HfSi2C3 (space group P3m1, #156), at a pressure of 6 GPa
functional: HSE06 hybrid DFT
calculated energy gap: 1.75 eV

CClN (space group Pmmn, #59), at a pressure of 1.5 GPa
functional: HSE06+D3
calculated energy gap: 7.02 eV

Mg2NaAlTe4 (space group I-42m, #121)
functional: HSE06 hybrid DFT
calculated energy gap: 3.06 eV

H2Zn2O3 (space group P-3m1, #164)
functional: HSE06 hybrid DFT
calculated energy gap: 3.35 eV